Calculated properties

When GeO4Sn(0 1 0) [Cmmm, orthorhombic] (t_film = 16.4 Å) is calculated with WC (remark: doubtful: it includes the strain energy of another functional's geometry), the surface formation energy is 1.12 J/m².
We ran r²SCAN on an In-for-Sn substitution in Pb3S4Sn [P4/mmm, tetragonal] (sublattice concentration 1/4) and found that its cell length a is 4.193 Å, its c-axis length is 11.85 Å, its average of the 6 shortest interatomic distances from the doping site is 2.917 Å and its ΔV_atom/V_atom is -0.494 %.
We ran GGA-PBE on TaW [Pm-3m] and found that its cell length a is 3.243 Å, its mass density is 17.76 g/cm3, its average nearest-neighbor distance ⟨dNN⟩ is 2.809 Å and its min. internuclear distance is 2.809 Å.
We ran r²SCAN on B20 nickel monosilicide(0 0 1) (t_film = 4.5 Å) and found that its D(E) averaged from about 0.2 eV below to about 0.2 eV above EF is 0.297 states/eV per atom.
When N3NbTa2(0 1 0) [Imm2, orthorhombic] (t_film = 4.5 Å) is calculated with PW91 (remark: doubtful: it includes the strain energy of another functional's geometry), the surface formation energy is 3.25 J/m².
When a Fe-for-Ni substitution in nickel(II) oxide [I4/mmm, tetragonal] (25% Fe doping, +2.4% biaxial strain in the (001) plane) is calculated with vdW-DF (remark: not the ground state), the D(E) averaged from about 0.4 eV below to about 0.4 eV above EF is 0.714 states/eV per atom, the degree of spin polarisation around EF is -71.04 %, the total spin moment per cell is 9.928 μ_B and the maximum local spin moment is 3.856 μ_B.
When NiPdSi(10-10) [P-62m, hexagonal] (t_film = 10.6 Å) is calculated with GGA-PBE, the average nearest-neighbor distance ⟨dNN⟩ is 2.351 Å, the z_max − z_min of the slab's atomic positions is 9.288 Å and the min. internuclear distance is 2.282 Å.
We ran PBE0 on a Pb-for-Al substitution in AlCuN4Si2 [I-4, tetragonal] (sublattice concentration 1/4) (remark: doubtful) and found that its calculated largest Eg near the Fermi energy is 0.544 eV, its total spin moment per cell is 0.500 μ_B and its maximum local spin moment is 0.098 μ_B.
When YZrRu2Cu2 [P3m1] is calculated with GGA-PBEsol, the cell volume per atom is 16.1 A^3/atom.
We ran GGA-PBEsol on C2GeSn3(11-20) [P3m1, trigonal] (t_film = 3.7 Å) and found that its VBM depth below vacuum is 4.82 eV.
We ran PET-OMAD-S (machine-learned potential) on a neutral Se monovacancy (site 1 of 4) in MoSe4Te4W3 [P3m1, trigonal] (pure-element reservoirs, 36-atom supercell) (remark: doubtful: it includes the strain energy of another functional's geometry) and found that its formation energy is 3.64 eV.
We ran GGA-PBEsol on a neutral Si vacancy (next to 1 C) in Si5C [Imm2] (30-atom cell) and found that its D(E) averaged from about 0.4 eV below to about 0.4 eV above EF is 0.182 states/eV per atom.